Calculated properties

| Formula | Theory | Remark | log10 of the forward rate coefficient in s⁻¹ per surface site at 200 °C, for unit coverages of the reactants | log10 of the forward rate coefficient in s⁻¹ per surface site at 300 °C, for unit coverages of the reactants | log10 of the forward rate coefficient in s⁻¹ per surface site at 400 °C, for unit coverages of the reactants | lg(k_rev/s⁻¹) at 300 °C, site-normalised, unit coverages |
|---|---|---|---|---|---|---|
| *CH2 + *O → *CH + *OH on Rh(100) | harmonic transition-state theory on r²SCAN+rVV10//rev-vdW-DF2 | the same calculation in rev-vdW-DF2 missed its lab check on barriers | 2.1 | 3.9 | 5.2 | -2.0 |